* Ga3SeS (P2/m): r2SCAN frequency of the lowest Γ-point optical mode (negative values denote imaginary frequencies) 38.23 1/cm
* Fe2InB2 (Cmmm): r2SCAN formation enthalpy 0.0 eV atom⁻¹
* Cs2TlVSe4 (I-42m): MACE-MPA-0+D3(BJ) (machine-learned potential) (remark: without LO-TO splitting) highest Γ-point phonon frequency 362 1/cm
* PbSb2SnO6 (R3): r2SCAN static dielectric constant 8
* Ti3Zn2Ge (P4/mmm): LDA formation enthalpy -0.3 eV atom⁻¹
* C6N6O3 (P6_3/m), pressurized to 1 GPa: DD-r2SCANH calculated Eg 4.8 eV
* MgZn2O3 (I-4m2), -0.75% biaxial strain in the (110) plane: r2SCAN lattice thermal conductivity at 300 K, averaged over x, y and z 33.85 W/m-K, κph(300 K) perpendicular to the c axis 37.95 W/m-K, Tr(κL)/3 at 300 K with zero isotopic mass variance 36.62 W/m-K
* TiNb2MoN4 (Pmm2): PET-OMAD-S (machine-learned potential) V/N 10 A^3/atom
* Ti2Ta (Cmcm): HSE06 calculated Eg 0.0 eV
* Li4GaBr5 (I4/m): PET-OMat-S (machine-learned potential) V/N 24 A^3/atom
* ordered W0.375Mo0.625 (Im-3m), at the lattice parameters of Nb3Mo5: revTPSS DOS within ~0.2 eV of EF 0.564 states/eV per atom
* Li2MgSnSe2Te2 (C2): PET-OMat-S (machine-learned potential) V/N 30 A^3/atom
* Na3AsSe4 (I-42m), on the lattice of Na3SbSe4: DSH calculated smallest direct gap 3.718 eV
* W2SiP (P4mm): r2SCAN phonon contribution to the basal-plane electrical resistivity at 300 K 12.58 uOhm cm, phonon-limited resistivity along the c axis at 300 K 11.41 uOhm cm, EPC constant λ 0.293, mean free path of electrons at 300 K 11.83 nm
* Cs2TaOI4Br (I4mm): r2SCAN density ρ 4.652 g cm⁻³, mean NN distance 2.843 angstrom, cell length a 8.079 angstrom, c lattice constant 11.49 angstrom, average distance from the I site to the atoms in its nearest-neighbour shell 2.814 angstrom
* thallium bismuth telluride (R3m): r2SCAN+rVV10 formation enthalpy -0.3 eV atom⁻¹